{"compound": "Cu3Ti3S8", "space_group": "R-3m", "method": "the RPA on a reaction (on r2SCAN's orbitals, with some energies from r2SCAN)", "remark": "from its rivals", "RPA-calculated mean Li half-cell voltage on discharge to 0.05 V [V]": 1.49}
{"compound": "C4H2O2SCl2", "space_group": "C2/c", "method": "r2SCAN+rVV10", "net magnetic moment μ [μ_B/atom]": 0.0}
{"compound": "Sc6MgNi2", "space_group": "Immm", "method": "r²SCAN", "modulus of elasticity in shear [GPa]": 20, "tensile modulus [GPa]": 55}
{"compound": "BaN2", "space_group": "C2/c", "method": "GGA-PBEsol", "density ρ [g/cm3]": 5.16, "energy relative to the most stable decomposition products [meV atom⁻¹]": -228, "density of states at the Fermi level [per eV per atom]": 0.46}
{"compound": "Pd8PbH4", "space_group": "I4/mmm", "method": "r²SCAN", "net magnetic moment μ [μ_B/atom]": 0.0}
{"compound": "YSc(BO3)2", "space_group": "R-3", "method": "r²SCAN", "modulus of elasticity in shear [GPa]": 70, "tensile modulus [GPa]": 184}
{"compound": "MgCu2-type SrAl2", "space_group": "Fd-3m", "method": "the RPA on formation and cohesion (on r2SCAN's orbitals)", "E_coh (RPA) [eV per atom]": 2.96, "ΔEf^RPA [eV per atom]": -0.304}
{"compound": "O'3-NaNiO2", "space_group": "C2/m", "method": "r2SCAN+U", "modulus of elasticity in shear [GPa]": 80.6, "tensile modulus [GPa]": 199}
{"compound": "MnCo2Ga4 (312)", "space_group": "P4/mmm", "method": "r²SCAN", "electron work function [eV]": 4.3}
{"compound": "ScMn6AlGe5", "space_group": "P-6m2", "system": "double counting: fixed, kelvin: 600", "method": "r2SCAN+DMFT at 600 K with a fixed double counting", "magnetic-ion share of the DMFT DOS at the gap edge where that share is smaller (0 if gapless or if a wide band sets the gap) [%]": 0.00}
{"compound": "LiCaN (011)", "space_group": "Pnma", "method": "r²SCAN", "surface energy [J m-2]": 0.8}
{"compound": "Ruddlesden–Popper Sr3V2O7", "space_group": "I4/mmm", "system": "u: 3.8, j: 0.52, bands: r2scan, kelvin: 600", "method": "r2SCAN+DMFT on the frontier bands at 600 K with U = 3.8 eV and J = 0.52 eV, paramagnetic", "band gap in the paramagnetic state (frontier-band DMFT) [eV]": 0.0, "long-lived local moment along one axis from paramagnetic DMFT on the frontier bands [Bohr magnetons]": 0.8}
{"compound": "2H-MoSe2", "measured": "density = 6.98 g/cm³ (2H)", "method": "rev-vdW-DF2", "density ρ [g/cm3]": 6.85, "energy relative to the most stable decomposition products [meV atom⁻¹]": -266}
{"compound": "Sr3P14", "space_group": "P21/c", "method": "r²SCAN", "bulk modulus B0 [GPa]": 25}
{"compound": "Ba2InOsO6", "space_group": "Fm-3m", "method": "HSE06", "calculated direct band gap [eV]": 2.62, "density ρ [g/cm3]": 8.10, "energy relative to the most stable decomposition products [meV atom⁻¹]": -54}
{"compound": "Rb2Ge2Se5", "space_group": "C2/c", "method": "r2SCAN+rVV10", "modulus of elasticity in shear [GPa]": 6, "tensile modulus [GPa]": 16}
{"compound": "AgInI4 (123)", "space_group": "I-4", "method": "r2SCAN+rVV10", "surface energy [J m-2]": 0.2}
{"compound": "Co4Ga3Sn", "space_group": "R-3m", "method": "r²SCAN", "density ρ [g/cm3]": 9.29, "energy relative to the most stable decomposition products [meV atom⁻¹]": 96, "E_coh [eV per atom]": 3.88, "density of states at the Fermi level [per eV per atom]": 0.28}
{"compound": "MgTi2O4", "space_group": "I41/a", "method": "r2SCAN+U", "max. atomic moment [Bohr magnetons]": 0.66, "net magnetization [T]": 0.00, "ferromagnetic stabilization energy relative to the lowest competing magnetic order [meV per magnetic atom]": -10}
{"compound": "BaInAlTe4", "space_group": "I222", "method": "HSE06", "calculated direct band gap [eV]": 2.14, "calculated band gap including spin-orbit coupling [eV]": 1.60}
{"compound": "MnBe3", "space_group": "P4/mmm", "method": "r²SCAN", "modulus of elasticity in shear [GPa]": 120, "tensile modulus [GPa]": 272}
{"compound": "Sr2Mn2O5", "space_group": "Pbam", "method": "r2SCAN+U", "density ρ [g/cm3]": 5.35, "energy relative to the most stable decomposition products [meV atom⁻¹]": -20}
{"compound": "Mg6Ge2Si", "space_group": "Immm", "method": "r²SCAN", "net magnetic moment μ [μ_B/atom]": 0.0}
{"compound": "ordered Mg0.5Cd0.5S", "space_group": "P-4m2", "method": "HSE06", "calculated direct band gap [eV]": 3.19, "calculated band gap including spin-orbit coupling [eV]": 3.16}